Simulation summary

At the PBE level, Sb4Bi3Br3 (space group C2/m) shows a density of states within about 0.2 eV of the Fermi energy of 0.537 states/eV per atom. At the PW91 level, ordered TaSi0.5Ge0.5 (space group Pmmm) (remark: doubtful) shows an average Fermi velocity of 7.050 10⁵ m/s.